Computed values

[r2SCAN] MgTl2SiS4 (I-42m): mean electron effective mass = 0.30 m_e
[MS1] ordered Cd0.6Hg0.4Se (I-4m2), +2% axial strain in the [100] direction: volume = 29.5 Å³/atom
[HSE12] Ti3Rh (Pm-3m): calculated band gap = 0.00 eV
[AM05] monostrontium ruthenate (Imma): density of states within about 0.2 eV of the Fermi level = 0.533 states/eV per atom, spin polarisation near the Fermi level = -15.51 %, largest spin moment on one atom = 1.202 μB; vs experiment: SrRuO3 (perovskite, Pnma): ordered moment 1.4 μB (for Ru, neutron diffraction)
[HSE06] FrLuTe2 (P63/mmc): calculated smallest direct gap = 2.378 eV, hole mass (harmonic mean over directions) = 0.401 m_e
[r2SCAN] Cu2CdPbS2Te2 (Fmm2), pressure: 2 GPa: volume = 25.5 Å³/atom
[PBEsol] Ti2CrN (P-3m1): elastic constant C33 = 288.6 GPa, elastic constant C44 = 37.18 GPa, highest zone-centre vibration of the computed cell = 589.8 cm⁻¹, largest spin moment on one atom = 1.799 μB, Poisson's ratio (Hill average) = 0.307, longitudinal speed of sound in a polycrystal = 6.653 km/s
[r2SCANh] TaInF6 (Fm-3m): calculated smallest direct gap = 4.890 eV
[HSE06] D022 niobium trialuminide, (110) plane strained biaxially by -1.6%: volume = 15.3 Å³/atom
[PBEsol] ordered MgSn0.5Ge0.5As1.5P0.5 (P1) (remark: doubtful): mean electronic relative permittivity = 11.43, long-wavelength refractive index (mean over directions) = 3.381
[PBEsol] calcium metavanadate (C2/m): calculated band gap = 2.79 eV
[r2SCAN] TiCo3Al2 (P4/mmm) (remark: doubtful): shear modulus (Hill average) = 104.2 GPa, Young's modulus (Hill average) = 261.6 GPa, elastic constant C11 = 277.4 GPa, elastic constant C12 = 133.3 GPa, elastic constant C13 = 122.7 GPa, elastic constant C33 = 288.0 GPa
[r2SCAN] ZrSSe (R-3m): calculated smallest direct gap = 1.536 eV
[PBEsol] HgPb2Sn2Te5 (Imm2): formation energy = -0.26 eV/atom
[r2SCAN+rVV10] SrCoIn2 (Cmcm): formation energy = -0.15 eV/atom
[rVV10] Ge2MnSe4 (R-3m), pressure: 1 GPa: volume = 22.7 Å³/atom
[r2SCAN+rVV10] Au2Ni4In2BC (I4/mmm): volume = 13.2 Å³/atom
[PBEsol] ordered Ga0.875Al0.125Sb (R3m): volume = 28.6 Å³/atom
[r2SCAN+D3(BJ)] WTiMoS6 (P3m1) (remark: without LO-TO splitting): highest zone-center phonon frequency = 462 cm-1
[SevenNet-0 (machine-learned potential)] Zr2VSi2 (P4/mbm) (remark: without LO-TO splitting): highest zone-center phonon frequency = 441 cm-1
[r2SCAN+D3(BJ)] ordered BiSbSe0.5Te2.5 (C2/m): density = 6.927 g/cm³, mean distance to the nearest neighbour = 3.021 Å, lattice constant a = 20.84 Å, lattice constant b = 4.292 Å, lattice constant c = 7.439 Å, β of the conventional cell = 96.64 °
[r2SCAN] HfSc3In4 (I4/mmm): density = 7.301 g/cm³, mean distance to the nearest neighbour = 3.120 Å, lattice constant a = 6.389 Å, lattice constant c = 8.609 Å, mean distance from the Hf site to its 12 nearest neighbours = 3.145 Å
[PBEsol0] KMgPCl6 (P312): calculated smallest direct gap = 4.794 eV
[r2SCAN] ordered Cd0.6Zn0.4S0.8Te0.2 (Imm2): mean electron effective mass = 0.14 m_e
[PBEsol] Cu2TlAlTe4 (I-42m): elastic constant C44 = 27.97 GPa, Poisson's ratio (Hill average) = 0.324, longitudinal speed of sound in a polycrystal = 3.527 km/s, transverse speed of sound in a polycrystal = 1.799 km/s, elastic Debye temperature = 196.1 K
[r2SCAN] Mg2Cd3ZnS6 (C222): calculated smallest direct gap = 2.403 eV
[r2SCAN] rhombohedral KNbO3 (R3m), +3% shear strain between [11-20] and [1-100]: lowest optical phonon at the zone centre (negative if imaginary) = 173.6 cm⁻¹, mean electronic relative permittivity = 4.876, long-wavelength refractive index (mean over directions) = 2.208; vs experiment: unstrained KNbO3 (Amm2): electronic permittivity 4.69, refractive index 2.33 (at 633 nm)
[PBEsol] Mg2RuIn (Imm2): Poisson's ratio (Hill average) = 0.278, longitudinal speed of sound in a polycrystal = 4.836 km/s, transverse speed of sound in a polycrystal = 2.680 km/s, elastic Debye temperature = 343.8 K
[PBEsol] BaAlBSnO6 (R3): static dielectric constant = 16.3
[SCAN] K2HfNbO6 (Fm-3m): calculated band gap = 0.00 eV
[r2SCAN] Al4GaP4As (Imm2): density = 2.985 g/cm³, mean distance to the nearest neighbour = 2.381 Å, lattice constant a = 3.899 Å, lattice constant b = 3.899 Å, lattice constant c = 27.56 Å, mean distance from the Al site to its 4 nearest neighbours = 2.390 Å
[PET-OMat-S (machine-learned potential)] RuRhInSn (F-43m): volume = 17.0 Å³/atom